Simulation summary

Formula & Space group & Case & Functional & Remark & Result \\
\hline
amorphous oxide with a metal composition of In:Ga:Zn = 2:1:1 & - & In atom (bonded to 6 O; 3.79 Å from the defect) at an O vacancy holding two H (charge 0; as two H on metals; the missing O was bonded to 2 Ga and 1 Zn; nearest metals Ga at 1.9 Å, Zn at 1.9 Å, Ga at 2.2 Å, Ga at 2.8 Å and In at 3.6 Å) & r2SCAN & such values missed their lab check, which had only other elements; a learned potential made the glass; includes a lasting rearrangement of the glass; the sign means little, as η is near 1 & quadrupole coupling constant C_Q of ¹¹⁵In -120 MHz; electric-field-gradient (EFG) asymmetry η 0.96 \\
zinc blende GaN with Ti on 12.5% of the cation sites and compensating vacancies on 4.17% of the cation sites & - & stress-free, one quasi-random Ga40Ti6N48 cell & PBEsol & not checked against measurements & a lattice parameter 4.511 Å \\
AlAu & No. 11 & antisite Al on the Au sublattice, the 2e Au site whose nearest neighbor is Al at 2.61 Å, cell with β = 92° & LAK + defect scattering theory & not checked against measurements & direction-averaged residual resistivity per atomic percent in the dilute limit 7.48 μΩ cm per at.% \\
dissociative attachment process e + CoF(CO) → F + Co(CO)⁻ in the gas phase & - & - & PBE0-D3(BJ)//ωB97X-D3(BJ) & not checked against measurements & thermochemical threshold at 0 K 4.68 eV \\
a-InGaZnO4 cooled at a rate of 270 × 10¹² K/s & - & In atom (neighbours O at 2.07, 2.07, 2.18, 2.21, 2.43 and 2.43 Å; nearest metal Zn at 2.93 Å; 7.57 Å from the defect) at an O vacancy holding one H (charge 0; as H on metal; the missing O was bonded to 2 In and 2 Zn; nearest metals Zn at 1.7 Å, Zn at 1.7 Å, In at 2.7 Å, Ga at 3.0 Å and In at 3.2 Å) & LAK on r2SCAN geometries & a learned potential made the glass; the structure isn't a minimum in HSE06; it may ionize in a larger cell; this form is never the stable one in HSE06 & s contribution to the local spin moment in the PAW sphere 0.001 electrons; on-site p spin magnetisation within the PAW radius 0.000 electrons; spin-up minus spin-down d occupation in the atom's PAW sphere 0.000 electrons \\
orthorhombic antipolar ZrO2 (space group No. 61, Pbca) containing scandium on 6.25% of its cation sites and charge-balancing oxygen vacancies on 1.56% of its O sites & - & σ = 0, single SQS configuration, Zr30Sc2O63 & LDA & not checked against measurements & energy relative to the polar orthorhombic Pca2_1 phase -9.6 meV per formula unit \\
the reaction 2 Al(C2H5)3(g) + 1/2 [NiCl2]2(g) → Ni(s) + 2 Al(C2H5)2Cl(g) + C2H4(g) + C2H6(g) & - & - & r2SCAN+rVV10//rev-vdW-DF2 & this method missed its lab check, putting depositions too far uphill & electronic reaction energy ΔE_r -2.84 eV; Gibbs reaction energy at 200 °C, all gases at 1 bar each -3.67 eV; Gibbs reaction energy at 300 °C, all gases at 1 bar each -3.84 eV; Gibbs reaction energy at 400 °C, all gases at 1 bar each -4.00 eV \\
O-site vacancy in 5:1 In:Zn amorphous oxide (cation atomic ratio) & - & realization no. 4 of the 174-atom cell, electron chemical potential at the CBM, atomic reference ½O2 & DD-PBE0 & a learned potential made the glass; not checked against measurements; corrected for the glass's own relaxation & formation plus migration energy for long-range diffusion, from the lowest-energy site, charge state +2 2.81 eV \\
NH-terminated TiN(111) (a full NH monolayer on the sites of the next N layer) & - & HfCl4 adsorbed, lateral cell area: 0.93 nm² & transition-state theory on r2SCAN+rVV10 & not checked against measurements & Arrhenius desorption activation energy of the intact molecule at 250 °C 1.47 eV; log10(A_des / s⁻¹) for molecular desorption at 250 °C 17.7; log10 of the molecular desorption rate constant in s⁻¹ at 150 °C 0.2; log10 of the molecular desorption rate constant in s⁻¹ at 250 °C 3.6; log10 of the molecular desorption rate constant in s⁻¹ at 350 °C 5.9; log10 of the molecular desorption rate constant in s⁻¹ at 450 °C 7.5 \\
bare Ru(0001) & - & W atom (bonded to 5 Cl, and to 3 Ru of the surface) of intact adsorbed WCl5, coverage 0.99 per nm² & r2SCAN ΔSCF on r2SCAN+rVV10 geometries & not checked against measurements; at best metastable, as a reacted form is lower; about the mean of a spin-split line; less sure for a transition metal in a compound & W 4f7/2 binding energy shift relative to W bonded to 6 F in gas-phase WF6, with the work function of the adsorbate-free surface added -8.71 eV; W 4f7/2 BE shift due to initial-state effects, relative to W with bonds to 6 F in WF6 vapor, with the adsorbate-free surface's WF added -4.36 eV; screening contribution to the W 4f7/2 binding energy shift with respect to W bound to 6 F in gaseous WF6, with the work function of the adsorbate-free surface added -4.35 eV \\
Cl + Hg system (two neutral atoms in free space) & - & for the lowest-energy unrestricted determinant found & scalar-relativistic ωB97M-V & unlike r2SCAN's & N↑ − N↓ at 0.35 Å separation 1; N↑ − N↓ at 0.4 Å separation 1 \\
boron nitride (BN) & No. 216 & relaxation time approximation (RTA), T = 300 K & r2SCAN + Boltzmann transport (3- and 4-phonon and isotope scattering) & - & 10% accumulation frequency of the lattice thermal conductivity 2.6 THz; 50% accumulation frequency of the lattice thermal conductivity 11 THz; 90% accumulation frequency of the lattice thermal conductivity 20 THz \\